Simulation summary

cubic V3Sb in Pm-3n, fixed Nb3Sb cell by MS2 => theoretical band gap Eg 0.00 eV; vs experiment: unstrained V3Sb (A15, Pm-3n): band gap 0 eV (a metal, no gap)
cubic ZnO in F-43m, under uniaxial strain of -2.4% in the [110] direction by GW (G₀W₀@PBE) => theoretical band gap Eg 1.77 eV; vs experiment: unstrained ZnO (zinc blende, F-43m): band gap 3.27 eV
scheelite-type SrMoO4 by DFT-LDA => theoretical band gap Eg 3.70 eV
rocksalt BaS in Fm-3m by GW (G₀W₀@PBEsol) => theoretical band gap Eg 3.41 eV; vs experiment: band gap 3.8 eV (rock salt, indirect)